First-principles data

When a surface Al atom (bonded to 5 O; 1.5 Å below the adsorbate-free surface's top heavy atom) beside intact adsorbed WF6 on pristine (0001) facet of α-phase Al2O3 (adsorbate coverage of 0.73 per nm²) is calculated with HSE06 ΔSCF on r²SCAN+rVV10 geometries (remark: its lab check passed, but had no case like this; partly dissociated, with a bond stretched by over 18%; at best metastable, as a reacted form is lower; a bond of the surface opens), the aluminum 2p3/2 core-electron binding energy shift (ΔCEBE) from the same level in the substrate is 0.25 eV.

We ran r²SCAN ΔSCF on r²SCAN+rVV10 geometries on a surface Al atom (bonded to 6 Ru and 3 Al, and to Ta of the adsorbate; 0.1 Å below the adsorbate-free surface's top heavy atom) beside reacted Ta(NMe2)5 (split into C8H24N4Ta (on Al and Ru), C2H5N (on Al and Ru) and H (on Ru)) on pristine RuAl(110) (adsorbate coverage of 1.00 per nm²) (remark: its lab check passed, but had no case like this; other products may be lower) and found that its aluminum 2p3/2 core-electron binding energy shift (ΔCEBE) from the same level in the substrate is 0.09 eV, its initial-state Al 2p3/2 chemical shift referenced to the substrate signal is 0.25 eV and its final-state component of the Al 2p3/2 CLS (referenced to the substrate line) is -0.16 eV.

We ran RPBE ΔSCF on r²SCAN+rVV10 geometries on a surface Al atom (bonded to 2 Ni and Al, and to 2 F and Cl of the adsorbate; 1.5 Å above the adsorbate-free surface's top heavy atom) beside reacted ClF3 (split into Cl (on Al and Ni) and 3 × F (on Al)) on bare NiAl(110) (coverage 1.08 per nm²) (remark: its lab check passed, but had no case like this; other products may be lower) and found that its aluminum 2p3/2 core-electron binding energy shift (ΔCEBE) from the same level in the substrate is 1.14 eV.

When an Al atom (in C5H13AlO; bonded to 2 C and O, and to O of the surface) of reacted AlMe2(OiPr) (inserted into a surface Si-O bond) on dried amorphous SiO2, with strained, exposed Si and 1.4 free OH per nm² (coverage 0.69 per nm²) is calculated with PBEsol ΔSCF on r²SCAN+rVV10 geometries (remark: not checked against measurements; one small patch, and a learned potential made the glass; the surface is metastable, as it has a lower form; other products may be lower), the ΔE_b(Al 2p3/2) relative to the Al site with bonds to O and 2 C in an isolated Me2Al(OiPr) molecule is -0.44 eV.

We ran HSE06 ΔSCF on r²SCAN+rVV10 geometries on a surface Al atom (bonded to 3 N, and to Cl of the adsorbate; 1.7 Å below the adsorbate-free surface's top heavy atom) beside reacted HCl (split into Cl (on Al) and H (on F)) on AlN (0001) face with adsorbed fluorine (F/top-layer Al atomic ratio = 0.75) (adsorbate coverage of 1.00 per nm²) (remark: its lab check passed, but had no case like this; the slab has an unscreened polarization field; the slab's own field lowers the top's lines by roughly 0.55 eV against the substrate's; other products may be lower) and found that its aluminum 2p3/2 core-electron binding energy shift (ΔCEBE) from the same level in the substrate is 0.18 eV.

We ran r²SCAN ΔSCF on r²SCAN+rVV10 geometries on an Al atom (in C2H6Al; bonded to 2 C, and to 4 W of the surface) of reacted AlMe2Cl (split into C2H6Al (on W) and Cl (on W)) on pristine W(110) (adsorbate coverage of 0.88 per nm²) (remark: not checked against measurements; other products may be lower) and found that its Al 2p3/2 XPS chemical shift vs. gas-phase Al(CH3)2Cl (its Al bonded to 2 C and Cl), corrected by adding the work function of the surface without the adsorbate is -3.30 eV, its initial-state part of the Al 2p3/2 shift (relative to Al bonded to 2 C and Cl in gaseous AlMe2Cl, after adding the adsorbate-free surface's work function) is -0.02 eV and its final-state (screening) part of the Al 2p3/2 shift (relative to Al bonded to 2 C and Cl in gaseous AlMe2Cl, after adding the adsorbate-free surface's work function) is -3.28 eV.